compound & symmetry & system & method & surface energy γ [J m⁻²] \\
\hline
Rh2Te (rhodium telluride) & I4/mmm & (213) surface plane & r²SCAN & 1.08 \\